crystal	symmetry	system	method	result
Fe7InC2	Fm-3m	-	DFT (r2SCAN)	average volume per atom 11.6 Å3/atom
MnAu3	I4/mmm	(100) surface, 4.0 Å film	hybrid DFT (HSE06)	calculated band gap E_g 0.00 eV
Ti5Sn	-	(100) thin film, t ≈ 8 Å, outermost Ti atoms replaced with Nb	DFT (PBEsol)	D(E) averaged from about 0.2 eV below to about 0.2 eV above E_F 1.411 states/eV per atom
In2Ga2BAs5 (11-20) surface	R3m	film thickness 6.0 Å	DFT (PBEsol)	specific surface energy 0.41 J/m²